{"compound": "amorphous form of InGaZnO4", "system": "O atom (bonded to 3 In; 3.03 Å from the defect) at an O vacancy holding one H (charge -1; as H on metal; the missing O was bonded to 3 In and 1 Ga; nearest metals In at 2.1 Å, In at 2.3 Å, Ga at 2.4 Å, In at 2.6 Å and Ga at 3.7 Å)", "method": "r²SCAN", "remark": "such values missed their lab check; a learned potential made the glass; metals trap two of the electrons, and in HSE06 such forms are almost never as stable as charge +1", "oxygen-17 quadrupolar coupling C_Q [MHz]": 4.38, "quadrupolar asymmetry": 0.60}